DFT results

compound; system; theory; remark; result
amorphous SiO2 film surface with an areal OH density of 4.1/nm²; "reaction O-[C3H9Si]* + Hf(OiPr)4 → O-Hf(OiPr)3* + [C3H9Si]OiPr (Hf(OiPr)4 = tetraisopropoxohafnium) at a full inhibitor layer of (dimethylamino)trimethylsilane (bound by SiMe3(NMe2) + H* → SiC3H9* + C2H7N; 2.8 per nm²), cell footprint 1.45 nm²"; r2SCAN+rVV10; "not checked against measurements; one patch of a glass that a learned potential made; the separated products may be too high; the slab has a lower form"; overall energy change of reaction from isolated reactants to isolated products -0.27 eV
the reaction RuO* → Ru* + O* on Ru(10-11); -; r2SCAN+rVV10//rev-vdW-DF2; this method puts whole depositions too far uphill; ΔE_rxn (species adsorbed separately) -0.23 eV
the reaction MoCp2Cl2* + BH2* → MoCp2Cl* + BH2Cl* on Mo(110); -; RPBE//rev-vdW-DF2; this method puts whole depositions too far uphill; ΔE_rxn (species adsorbed separately) -1.72 eV
hydroxylated wurtzite ZnO(0001), with 5.6 bridging OH per nm²; reaction O-H* + SiH2Cl2 → O-SiH2Cl* + HCl (first ligand exchange), 1.08 nm² cell; rev-vdW-DF2//r2SCAN+rVV10; "not checked against measurements; the polar slab has an unscreened field"; overall reaction energy at the best site found, separated reactants to separated products -0.64 eV
CH3OH* + F* -> CH3O* + HF* on Rh (111); -; rev-vdW-DF2; not checked against measurements; ΔE_rxn (species adsorbed separately) 0.02 eV
pristine W(110); "reaction HfCp(NMe2)3 → C11H22HfN3* + H* (by C-H scission; HfCp(NMe2)3 = (cyclopentadienyl)tris(dimethylamido)hafnium) at a full inhibitor layer of isopropanol (bound by iPrOH → C3H7O* + ½ H2; 4.0 per nm²), less one molecule per cell,, cell footprint 1.48 nm²"; optB88-vdW//r2SCAN+rVV10; "not checked against measurements; a structure isn't fully relaxed"; ΔE_rxn (separated reactants → adsorbed products) -0.26 eV
dissociation step *CH3C(N)NCO → *CH3CN + *NCO on the (111) facet of Cu; -; r2SCAN+rVV10//rev-vdW-DF2; not checked against measurements; ΔE_rxn (species adsorbed separately) -0.22 eV
step in which surface-bound cyclopentadienyl reacts with one O adatom to leave the CCHCHCHCH ring and OH bound to Ir(111); -; RPBE//rev-vdW-DF2; not checked against measurements; ΔE_rxn (species adsorbed separately) 0.88 eV